Simulation summary

ordered Hf₁.₅Ti₁.₅N₂ in R32, rhombohedral, neutral Ti self-interstitial (Tiᵢ), 40-atom cell, chemical potentials of the pure elements | LAK (remark: doubtful: it includes the strain energy of another functional's geometry) | formation energy: 6.75 eV